Compound & System & Method & Remark & Result \\
\hline
breaking of the Si-N bond of Si(SiH$_3$)$_3$-NHSiH$_3$ by H$_3$PO$_4$ in water (silicon-rich nitride cluster model) & 1 M etchant, +3 explicit H2O, direct reaction, no adduct formed & ωB97M-V/SMD//B3LYP-D4 & this method missed its lab check; the change with temperature is unreliable; rough, as its top isn't a saddle; ωB97M-V's Si-N barriers are far below those from measured etch rates & ΔG‡ at 80 °C (maximum rise in G from the reactants or any prior minimum) 67.8 kJ mol⁻¹; log10 of the per-bond transition state theory rate in s⁻¹ at 80 °C in 1 M etchant 2.8; ΔG‡ at 160 °C (maximum rise in G from the reactants or any prior minimum) 84.1 kJ mol⁻¹; log10 of the per-bond transition state theory rate in s⁻¹ at 160 °C in 1 M etchant 2.8 \\
the aqueous oxidation of the Si-Si bond of SiH(SiH3)(OH)-SiH3 (a cluster model of silicon) by H2O2 with HCl & 3 further explicit waters, etchant at 1 mol/L, its parts already together, multistep oxidation & ωB97M-V/SMD//B3LYP-D4 & this method missed its lab check; the change with temperature is unreliable & ΔG‡ at 80 °C (maximum rise in G from the reactants or any prior minimum) 108.8 kJ mol⁻¹; base-10 logarithm of the per-bond Eyring rate in s⁻¹ at 80 °C and a pre-associated etchant concentration of 1 mol L⁻¹ -3.2 \\
cleavage of the Zn–Te bond by HBr in water for the Zn(OH)(H$_2$O)$_2$-TeH cluster model of ZnTe & explicit solvation by 3 extra waters, 1 molar etchant in preassociated form, bond from metal to entering group formed first & ωB97M-V/SMD//B3LYP-D4 & this method missed its lab check; the change with temperature is unreliable; the metal has fewer neighbors than in many solids, so may react far more easily than its film; the metal may hold too few waters; ωB97M-V's barriers on metals are below measured ones & ΔG‡ at 80 °C (maximum rise in G from the reactants or any prior minimum) 43.8 kJ mol⁻¹; base-10 logarithm of the per-bond Eyring rate in s⁻¹ at 80 °C and a pre-associated etchant concentration of 1 mol L⁻¹ 6.4 \\
aqueous H$_3$PO$_4$ plus H$_3$O⁺ cleavage of the Si-O bond at Si(OH)$_2$-O in the strained SiO$_2$ ring model Si(OH)$_2$O(SiH$_2$O) & 3 extra explicit H2O, [preassociated etchant] = 1 M, associative mechanism & ωB97M-V/SMD//B3LYP-D4 & this method missed its lab check; the change with temperature is unreliable & ΔG‡ at 80 °C (maximum rise in G from the reactants or any prior minimum) 44.9 kJ mol⁻¹; base-10 logarithm of the per-bond Eyring rate in s⁻¹ at 80 °C and a pre-associated etchant concentration of 1 mol L⁻¹ 6.2; ΔG‡ at 160 °C (maximum rise in G from the reactants or any prior minimum) 62.1 kJ mol⁻¹; base-10 logarithm of the per-bond Eyring rate in s⁻¹ at 160 °C and a pre-associated etchant concentration of 1 mol L⁻¹ 5.5 \\